Computed values

## 3-atom Co cluster on α-cristobalite SiO<sub>2</sub>(101) with 4.9 Cl per 100 Å², best structure from the search, no reaction with the substrate
r2SCAN+rVV10 results
remark: this method missed its lab check; may include a change of the surface itself; rests on an intact structure that is metastable against reacting with the surface; the reference is hcp Co, though this method puts fcc lower
ΔE per atom relative to bulk metal: 3.10 eV

## cluster of 5 Pd atoms on the clean (100) surface of distorted cubic TaN, best structure from the search, no reaction with the substrate
RPBE results
remark: the same calculation in r2SCAN+rVV10 missed its lab check; rests on an intact structure that is metastable against reacting with the surface; this method wrongly makes the bulk metal magnetic; a soft, vacancy-free slab, unlike the real crystal
ΔE per atom relative to bulk metal: 0.19 eV

## Co_2 cluster on Ge(100)-(2×1) with H on both dimer atoms, one apiece, best structure found, including reacted configurations
PBEsol results
remark: the same calculation in r2SCAN+rVV10 missed its lab check; it reacts with the surface, and a lower structure may well be missing
ΔE per atom relative to bulk metal: 1.67 eV
cluster binding energy per atom with respect to atoms in vacuum (> 0 if bound): 4.15 eV

## Au_3 cluster on the clean InP(110) surface, best structure from the search, no reaction with the substrate
PBEsol results
remark: the same calculation in r2SCAN+rVV10 missed its lab check
ΔE per atom relative to bulk metal: 0.54 eV
cluster binding energy per atom with respect to atoms in vacuum (> 0 if bound): 3.19 eV

## Fe_3/ML-MoTe<sub>2</sub> (ML = monolayer), best structure from the search, no reaction with the substrate
r2SCAN+rVV10 results
remark: this method missed its lab check; an atom lies within the surface; rests on an intact structure that is metastable against reacting with the surface
ΔE per atom relative to bulk metal: 2.29 eV
cluster binding energy per atom with respect to atoms in vacuum (> 0 if bound): 2.60 eV

## 5-atom Ni cluster on β-Si<sub>3</sub>N<sub>4</sub>(10-10) with 4.5 NH<sub>2</sub> and 4.5 NH per nm², best structure from the search, no reaction with the substrate
r2SCAN+rVV10 results
remark: this method missed its lab check; an atom lies within the surface; rests on an intact structure that is metastable against reacting with the surface
ΔE per atom relative to bulk metal: 1.85 eV
cluster binding energy per atom with respect to atoms in vacuum (> 0 if bound): 3.00 eV
binding energy relative to separate adsorbed clusters of 3 and 2 atoms (positive if bound): 2.27 eV

## Re_6 on a bare (110)-oriented rutile TiO<sub>2</sub> substrate, best structure from the search, no reaction with the substrate
r2SCAN+rVV10 results
remark: this method missed its lab check; depends on the slab's thickness
ΔE per atom relative to bulk metal: 2.65 eV
cluster binding energy per atom with respect to atoms in vacuum (> 0 if bound): 5.31 eV
binding energy relative to separate adsorbed clusters of 3 and 3 atoms (positive if bound): 3.65 eV

## Re_6 on clean monoclinic HfO<sub>2</sub>(-111), best structure from the search, no reaction with the substrate
rev-vdW-DF2 results
remark: the same calculation in r2SCAN+rVV10 missed its lab check
ΔE per atom relative to bulk metal: 2.65 eV
cluster binding energy per atom with respect to atoms in vacuum (> 0 if bound): 5.43 eV

## 6-atom Nb cluster on CH<sub>3</sub>-terminated Si(111), with one CH<sub>3</sub> per top-layer Si atom, best structure from the search, no reaction with the substrate
PBEsol results
remark: the same calculation in r2SCAN+rVV10 missed its lab check; may include a change of the surface itself; rests on an intact structure that is metastable against reacting with the surface
ΔE per atom relative to bulk metal: 2.88 eV
binding energy relative to separate adsorbed clusters of 4 and 2 atoms (positive if bound): 6.13 eV
binding energy relative to separate adsorbed clusters of 3 and 3 atoms (positive if bound): 6.42 eV